DFT results

Formula, Case, Method, Remark, N 1s chemical shift referenced to the nitrogen atom bonded to 3 H in the free NH3 molecule [eV]
α-cristobalite SiO2(101) with 4.9 single silanols per nm², "N atom (in AlClH2N; bonded to 2 H and Al; accepting an H bond from O) of the adsorbed product of the step O-AlCl2* + NH3 → O-AlCl(NH2)* + HCl (earlier: AlCl3 monomer binds at O-H and loses Cl as HCl), coverage 0.61 per nm²", PBEsol ΔSCF on r²SCAN+rVV10 geometries, not checked against measurements; the product may have lower forms, -1.20